{"formula": "threefold vacancy beside La and Y in HfO2 at Δμ(O) = −4 eV", "xc": "VASP (PBEsol, Makov-Payne)", "remark": "Fermi level 2 eV below the conduction edge", "formation energy [eV]": 2.64}
{"formula": "Y2O3 containing an isolated titanium atom at chemical potential Δμ(O) = −2 eV", "xc": "Our DFT code (r2SCAN, Freysoldt)", "remark": "Fermi level 2 eV below the conduction edge", "formation energy [eV]": 1.04}